Simulation summary

r2SCAN meta-GGA predicts that an YNbSn(100) slab [P4/nmm] (4.2 Å thin film) (remark: doubtful) has a DOS within ~0.2 eV of EF of 1.261 states/eV per atom.

r2SCAN+SOC gives an IrPt₂(101̄0) slab [P3̄m1] (16.7 Å thin film) a DOS within ~0.2 eV of EF of 1.322 states/eV per atom.

HSE06 hybrid DFT gives a NiCu₃(100) slab [I4/mmm] (5.3 Å thin film) a DOS within ~0.2 eV of EF of 0.234 states/eV per atom.

vdW-DF3-opt2 predicts that a (001)-oriented slab of Au₃Cu₂ (thickness ≈ 13 Å, indexed as {111} in the underlying tetragonal cell, Zn substituted for the outermost Au) has a DOS within ~0.2 eV of EF of 0.284 states/eV per atom.

HSE06 hybrid DFT predicts that CaPdPtGe₂ [P4/nmm] has a DOS within ~0.2 eV of EF of 0.344 states/eV per atom.

DFT (PBEsol) predicts that the (010) surface of PdZn5 [Cmmm] (5.8 Å film) (remark: doubtful) has a DOS within ~0.2 eV of EF of 0.400 states/eV per atom.

r2SCAN+rVV10 predicts that the (11-20) surface of CrRu3 [P-6m2] (8.0 Å film) has a DOS within ~0.2 eV of EF of 1.045 states/eV per atom.

DFT (PBEsol) gives a Mg₄Pd₂Ag₃(101̄0) slab [P3̄m1] (15.6 Å thin film) a DOS within ~0.2 eV of EF of 0.377 states/eV per atom.